Simulation summary

Task: estimate the DFT-r2SCAN result for orthorhombic Ni3Si4(412) (space group No. 62) (no spin).
Answer: surface energy 1.3 J/m²

Task: estimate the DFT-r2SCAN result for the (100) surface of Y3SnC (space group Pm-3m).
Answer: surface energy 1.1 J/m²

Q: What does DFT-r2SCAN give for monoclinic Ta2Cu3Tl3S8(001) (space group No. 5) (remark: may be polar)?
A: The surface energy is 0.2 J/m².

Q: What does r2SCAN+rVV10 give for α-P4S3(201) (space group No. 62)?
A: The surface energy is 0.1 J/m².

Q: What does r2SCAN+rVV10 give for tetragonal SnBeAg2Te4(101) (space group No. 82)?
A: The surface energy is 0.4 J/m².

Task: estimate the DFT-r2SCAN result for orthorhombic Nb14S5(101) (space group No. 62).
Answer: surface energy 1.7 J/m²

Task: estimate the DFT-PBEsol result for cubic RhTe2(110) (space group No. 205).
Answer: surface energy 0.7 J/m²

Task: estimate the RPBE result for orthorhombic In4PdLa(010) (space group No. 63).
Answer: surface energy 0.6 J/m²

Task: estimate the r2SCAN+rVV10 result for monoclinic BeGeAsP(021) (space group No. 9) (remark: may be polar).
Answer: surface energy 1.3 J/m²

Q: What does DFT-r2SCAN give for tetragonal GaBe2CuS4(101) (space group No. 121)?
A: The surface energy is 0.7 J/m².

Task: estimate the DFT-r2SCAN result for monoclinic Cd2Rb2O3(100) (space group No. 14).
Answer: surface energy 0.5 J/m²

Task: estimate the r2SCAN+rVV10 result for monoclinic MgBa2Br6(100) (space group No. 14).
Answer: surface energy 0.3 J/m²

Task: estimate the DFT-r2SCAN result for cubic Ru4Cu3LaO12(310) (space group No. 204).
Answer: surface energy 1.5 J/m²

Task: estimate the DFT-r2SCAN result for trigonal PdAs2O6(10-12) (space group No. 162).
Answer: surface energy 1.0 J/m²

Task: estimate the r2SCAN+rVV10 result for tetragonal In4As3S(103) (space group No. 121).
Answer: surface energy 0.5 J/m²

Task: estimate the DFT-r2SCAN result for the (100) surface of Ga16Ge8SeS7 (space group I-4).
Answer: surface energy 0.7 J/m²

Q: What does r2SCAN+rVV10 give for the (031) surface of Rb2HgSe2 (space group Ibam)?
A: The surface energy is 0.3 J/m².

Task: estimate the DFT-r2SCAN result for orthorhombic HgSr2S3(021) (space group No. 43).
Answer: surface energy 0.4 J/m²

Q: What does DFT-r2SCAN give for orthorhombic ZnPdCa(101) (space group No. 62)?
A: The surface energy is 0.8 J/m².

Q: What does r2SCAN+rVV10 give for tetragonal Sn2HgMgP4(100) (space group No. 82)?
A: The surface energy is 0.8 J/m².

Q: What does DFT-r2SCAN give for tetragonal V8N(110) (space group No. 136)?
A: The surface energy is 2.7 J/m².

Q: What does DFT-r2SCAN give for orthorhombic MgSeO4(001) (space group No. 63)?
A: The surface energy is 0.8 J/m².

Q: What does DFT-r2SCAN give for hexagonal TaZr2B6(11-21) (space group No. 191)?
A: The surface energy is 2.5 J/m².

Q: What does DFT-r2SCAN give for hexagonal ScAgO2(21-30) (space group No. 194)?
A: The surface energy is 1.1 J/m².

Task: estimate the DFT-r2SCAN result for orthorhombic InNi2Tb2(061) (space group No. 65) (no spin).
Answer: surface energy 1.3 J/m²

Q: What does DFT-r2SCAN give for orthorhombic Zr6Hf3N(021) (space group No. 36)?
A: The surface energy is 2.0 J/m².

Q: What does DFT-r2SCAN give for tetragonal Ga11ZnTi4(001) (space group No. 99)?
A: The surface energy is 1.2 J/m².

Q: What does DFT-r2SCAN give for the (102) surface of Mn3Fe13 (space group Amm2)?
A: The surface energy is 2.4 J/m².

Task: estimate the DFT-r2SCAN result for the (100) surface of monoclinic CoGe (space group C2/m) (no spin).
Answer: surface energy 1.7 J/m²

Task: estimate the DFT-r2SCAN result for tetragonal MgBaPF(103) (space group No. 129).
Answer: surface energy 0.7 J/m²

Q: What does DFT-r2SCAN give for tetragonal InAu5Si(112) (space group No. 123)?
A: The surface energy is 0.7 J/m².

Q: What does r2SCAN+rVV10 give for hexagonal Sn3CuNb5(0001) (space group No. 193) (remark: perhaps lowered by a distortion)?
A: The surface energy is 2.0 J/m².